Computed values

When LiZnP (#216) (at 12 GPa) is calculated with r2SCAN meta-GGA, the hole effective mass m<sub>h</sub>* harmonically averaged over directions is 0.243 m_e.
When ScB3N4 (P-43m) is calculated with DFT (PBE), the hole effective mass m<sub>h</sub>* harmonically averaged over directions is 1.682 m_e.
When SnSi<sub>5</sub> (#119) (+3% biaxial strain in the (001) plane, other dimensions held) is calculated with DFT (PBEsol) (remark: doubtful: the gap is so narrow that the bands may be inverted), the hole effective mass m<sub>h</sub>* harmonically averaged over directions is 0.169 m_e.
In the lab, C (diamond, Fd-3m) shows a hole mass of 1.1 m_e (single crystal, 1e+16 carriers per cm³, 300 K, type IIb, p-type, optical). When C (Fd-3m) (+2% biaxial strain in the (001) plane, other dimensions held) is calculated with GFN1-xTB (tight binding), the hole effective mass m<sub>h</sub>* harmonically averaged over directions is 0.423 m_e, the strain energy E<sub>s</sub> is 17.73 meV/atom and the avg. in-plane stress (+ = tension) is 24.53 GPa.
When ZrSiC2 (P3m1) is calculated with DFT (PBEsol) (remark: doubtful), the hole effective mass m<sub>h</sub>* harmonically averaged over directions is 0.342 m_e.
When cristobalite-type BAsO<sub>4</sub> is calculated with vdW-DF-cx (remark: doubtful), the hole effective mass m<sub>h</sub>* harmonically averaged over directions is 3.930 m_e.
When magnesite (MgCO<sub>3</sub>) (#167) is calculated with PBE+D3(BJ), the hole effective mass m<sub>h</sub>* harmonically averaged over directions is 3.335 m_e.
We ran DFT (PBE) on CaCN2 (R-3m) (+0.8% biaxial strain in the (0001) plane) and found that its hole effective mass m<sub>h</sub>* harmonically averaged over directions is 0.872 m_e, its strain energy E<sub>s</sub> is 0.611 meV/atom and its avg. in-plane stress (+ = tension) is 0.811 GPa.
We ran r2SCAN meta-GGA on zinc-blende BP (F-43m) and found that its hole effective mass m<sub>h</sub>* harmonically averaged over directions is 0.259 m_e.
When cubic BAs (#216) (+3% biaxial strain in the (001) plane) is calculated with DFT-LDA, the hole effective mass m<sub>h</sub>* harmonically averaged over directions is 0.222 m_e, the strain energy E<sub>s</sub> is 22.63 meV/atom and the avg. in-plane stress (+ = tension) is 8.710 GPa.
When YPS4 (I-4) (on the lattice of InPS4) is calculated with RPBE, the hole effective mass m<sub>h</sub>* harmonically averaged over directions is 1.621 m_e.
When tetragonal BaMoO<sub>4</sub> (at 3 GPa) is calculated with DFT (PBEsol) (remark: doubtful), the hole effective mass m<sub>h</sub>* harmonically averaged over directions is 2.777 m_e.